DFT results

Within HSE, a random substitutional alloy of Hg0.114Cd0.886Te (F-43m, #216) is found to have a calculated band gap of 1.36 eV.

rhombohedral Bi3InO6 (R-3, #148) was studied in r²SCAN, where its calculated band gap equals 2.72 eV.

Within HSE, a random substitutional alloy of HfS0.222Se1.778 (P-3m1, #164) is found to have a calculated band gap of 1.22 eV.

Within r2SCAN+U, rhombohedral Sr6ScCr(BO3)6 (R-3, #148) is found to have a calculated band gap of 3.88 eV.

Within HSE, a random substitutional alloy of CdGeAsP (I-42d, #122) is found to have a calculated band gap of 1.09 eV.

A random substitutional alloy of Cu2.25Ag0.75AsS4 (Pmn21, #31) was studied in HSE, where its calculated band gap equals 0.98 eV.

A random substitutional alloy of Sr0.75Ca0.25V3O7 (Pnma, #62) was studied in HSE, where its calculated band gap equals 3.76 eV.

A random substitutional alloy of SnSe1.848O0.152 (P-3m1, #164) was studied in HSE, where its calculated band gap equals 1.40 eV.

A random substitutional alloy of W0.238Mo0.762S2 (P63/mmc, #194) was studied in HSE, where its calculated band gap equals 1.48 eV.

Within HSE, a random alloy of V0.5Cr1.5O3 (R-3c) is found to have a calculated band gap of 2.78 eV.

cubic MgZn3Se4 (P-43m, #215) was studied in r²SCAN, where its calculated band gap equals 2.13 eV.

A random substitutional alloy of Sc0.625Y0.375VO4 (I41/amd, #141) was studied in HSE, where its calculated band gap equals 4.26 eV.

Within r2SCAN+rVV10, monoclinic GdPSeS3 (P21/m, #11) is found to have a calculated band gap of 1.97 eV.

Within r²SCAN, monoclinic GeNb2O6 (Cc, #9) is found to have a calculated band gap of 2.08 eV.

A random alloy of Cu2Zn0.75Fe0.25SiS4 (Pmn21) was studied in HSE, where its calculated band gap equals 2.45 eV.

Within HSE, a random substitutional alloy of Sb1.917Rh0.083Te3 (R-3m, #166) is found to have a calculated band gap of 0.53 eV.

Within r2SCAN+rVV10, tetragonal ZrTe (zirconium monotelluride) (P4/nmm, #129) is found to have a calculated band gap of 0.00 eV.

A random substitutional alloy of CuAl0.357B0.643Se2 (I-42d, #122) was studied in HSE, where its calculated band gap equals 2.56 eV.

A random substitutional alloy of Cu1.5Ag1.5PSe4 (Pmn21, #31) was studied in HSE, where its calculated band gap equals 1.16 eV.

Within HSE, a random substitutional alloy of Cd0.938Sr0.062S (P63mc, #186) is found to have a calculated band gap of 2.31 eV.

Within HSE, a random alloy of Te0.933O0.067 (P3121) (remark: The cell didn't keep the structure that is given, since its atoms moved up to 0.9 Å from their sites, so its values are those of a distorted form) is found to have a calculated band gap of 0.62 eV.

Within HSE, a random alloy of LaCu0.375Ga0.625O3 (R-3c) (remark: The cell didn't keep the structure that is given, since the atoms of one kind of site moved 0.19 Å together, so its values are those of a distorted form) is found to have a calculated band gap of 2.01 eV.

Within HSE, a random substitutional alloy of PbTe0.743Se0.257 (Fm-3m, #225) is found to have a calculated band gap of 1.00 eV.

Within HSE, a random substitutional alloy of Ga1.25As0.75O3 (C2/m, #12) (remark: The cell didn't keep the structure that is given, since its atoms moved up to 1.5 Å from their sites, so its values are those of a distorted form) is found to have a calculated band gap of 3.90 eV.